Calculated properties

Calculations on SiH3CH3 on the Si-terminated IrSi(011) surface (axes b < a < c) with a precoverage of 7.6 Si per nm² (supercell area of 1.57 nm²) with rev-vdW-DF2 yield a length of the C–H bond in the adsorbed state of 1.10 angstrom, a length of the C–Si bond in the adsorbed state of 1.88 angstrom and a longest Si-H bond length in the adsorbate of 1.51 angstrom.